Calculated properties

Calculations on [Ce(C4H2O4)(H2O)8]+ in water (capped square antiprismatic, doublet, ligand bound by 1 carboxyl O; ligand, in any protonation state: maleate) with B3LYP-D4/C-PCM with no outer waters yield a highest harmonic wavenumber of 3841 cm-1.
Calculations on Ni(C10H13N2O8)⁻ (aq) (distorted octahedral, triplet, ligand bound by 2 amine N and 4 carboxyl O, protonated at carboxyl O; ligand, in any protonation state: ethylenediaminetetraacetate) with B3LYP-D4/C-PCM with no outer waters yield a highest harmonic wavenumber of 3678 cm-1.